First-principles data

| formula | symmetry | method | result |
|---|---|---|---|
| Sr2NiF6 (strontium nickel fluoride) | P-3, #147 | r2SCAN+U+rVV10 | E_form -3.60 eV atom⁻¹ |
| LaCd15Zn16NTe31 | Cm, #8 | a learned potential, on a structure that the potential relaxed and DFT didn't | V_MLIP (MLIP-relaxed geometry, not DFT-relaxed) 30.48 Å³/atom; MLIP formation energy (MLIP-relaxed structure, no DFT relaxation) -0.555 eV atom⁻¹; energy relative to competing phases from a machine-learning potential, on a geometry optimized with the potential but not with DFT 38 meV/atom |
| Th13O14Te12 | I4/mmm, #139 | r2SCAN+rVV10 | average volume per atom 21.2 Å³/atom |
| Sc2B3C3 | P63/mcm, #193 | r2SCAN | bulk modulus B_0 214 GPa |